crystal & symmetry & case & method & result \\
\hline
CoAsO$_4$ & Pnc2, no. 30 & neutral $\mathrm{Co_{As}}$, 48-atom cell, from the pure elements & DFT-r2SCAN & ΔE$_f$ 1.0 eV \\
Ca$_2$PtO$_4$ & Pbam, no. 55 & $\mathrm{S_{O}}$ (next to 2 Pt), 1 in 16 & r²SCAN0 & computed largest spacing between adjacent energy levels near the Fermi level 3.421 eV; computed E$_{gap}$ (HOMO-LUMO) 3.421 eV \\
Sc$_2$Rh$_4$ZnSn & R$\bar{3}$m, no. 166 & $\mathrm{In_{Zn}}$, 1 in 4 & MACE-MPA-0 (machine-learned potential) & ΔE$_{sub}$ -0.1 eV \\
BaLa2Se3 & P-3m1 & S substituting for Se (next to 3 Ba and 3 La), 1 in 12 & AM05 & mean density of states in a window of roughly ±0.4 eV centred on E$_F$ 0.457 states/eV per atom \\